Computed values

| Formula | Symmetry | Case | Method | Remark | Result | experiment |
|---|---|---|---|---|---|---|
| tetragonal Gd2BiO2 | I4/mmm, #139 | +1% biaxial strain in the (001) plane | HSE12s | - | volume per atom 21.2 A^3/atom | - |
| rhombohedral Au3TaS3Te | R3m, #160 | - | HSE06 | - | theoretical bandgap 1.45 eV | - |
| NaLaIn2I6 | R3 | -3% uniaxial strain along [0001] | PBEsol | doubtful: two programs disagree under PBEsol | electron effective mass m* 3.44 m₀ | - |
| cubic CaCu | Pm-3m, #221 | on the lattice of CaZn | PET-OMAD-S (machine-learned potential) | - | arithmetic mean of the Voigt and Reuss shear moduli 16.80 GPa; polycrystalline Young's modulus (Hill) 42.01 GPa; C11 49.19 GPa; C12 17.45 GPa; C44 17.45 GPa; polycrystalline Poisson's ratio ν (Hill average) 0.250 | - |
| orthorhombic Rh5Al3 | Cmmm, #65 | - | PET-MAD-S 1.6 (machine-learned potential) | - | heat of formation -0.80 eV/atom | - |
| monoclinic Ag2CuAu9 | C2/m, #12 | +1.5% biaxial strain in the (100) plane, other dimensions held | r2SCAN | - | ⟨dNN⟩ 2.851 Å; distance from silver to the closest atom in its first coordination shell 2.899 Å; first-shell Ag bond distance (max.) 2.960 Å | - |
| tetragonal CuIn5 | P4/mmm, #123 | - | SevenNet-0 (machine-learned potential) | - | volume per atom 24.3 A^3/atom | - |
| tetragonal LiInGeS4 | I-4, #82 | - | PBEsol | - | volume per atom 23.3 A^3/atom | - |
| orthorhombic Y2FeC | Immm, #71 | -0.5% biaxial strain in the (001) plane | r2SCAN | - | magnetic moment per atom 0.37 Bohr magnetons per atom | - |
| CsOsBr6 | R-3m | at 1 GPa | LDA | - | highest spin moment of any atom 1.420 Bohr magnetons | - |
| hexagonal IrGa2Al6 | P-62m, #189 | - | r2SCAN | - | volume per atom 16.4 A^3/atom | - |
| rhombohedral CO2 | R-3c, #167 | at 3 GPa | HSE06+D3 | - | cell parameter a 9.383 Å; length of lattice vector c 11.58 Å; mass per unit volume 1.986 g/cm³; ⟨dNN⟩ 1.160 Å; distance from oxygen to the closest atom in its first coordination shell 1.160 Å; first-shell O bond distance (max.) 1.160 Å | CO2 (solid, Pa-3) at ambient pressure: density = 1.53 g/cm³ (solid) |